Calculated properties

| Formula | Case | Method | Remark | Isotropic ²⁷Al hyperfine coupling a [MHz] | Axial ²⁷Al hyperfine coupling b (A∥ = a + 2b) [MHz] |
|---|---|---|---|---|---|
| α-alumina | V_O, charge +1, spin 1/2, about C2 symmetry, nucleus: Al with 5 O at 1.84 to 1.95 Å, with the most spin, mean of 2 alike | DD-PBE0 on HSE06 geometries | the isotropic part lacks core polarization | 138 | 12.8 |
| AlN (aluminum nitride) | Ge_N, charge 0, spin 1/2, about C1 symmetry, nucleus: Al with 4 N at 1.87 to 1.90 Å, 4.83 Å from the atom with the most spin | r2SCAN on HSE06 geometries | rough, as it's sensitive to the k-mesh; the isotropic part lacks core polarization | 7.82 | 1.79 |